Simulation summary

## chalcopyrite MgSnAs2 (space group I-42d), (110) surface, 10.8 Å film
DFT-PBEsol results
ionization potential: 5.18 eV

## Mo₄S₅Se₃ (space group P3m1, trigonal), phosphorus substitutional on sulfur (PS) (site 5 of 5), on 1 of 15 sublattice sites
MACE-MPA-0+D3(BJ) (machine-learned potential) results
substitution energy: 1.65 eV

## AlFe (space group Pm3̄m, cubic), (110) surface plane, film thickness 8.0 Å
DFT-PBEsol results
mean distance to the nearest neighbour: 2.485 Å
distance between the film's outermost nuclei: 6.564 Å
shortest distance between two atoms: 2.470 Å

## Sr2TiTaO6 (space group P4/mmm), neutral Sr vacancy, 30-atom cell, from the pure elements
MACE-MPA-0 (machine-learned potential) results
formation energy: 2.09 eV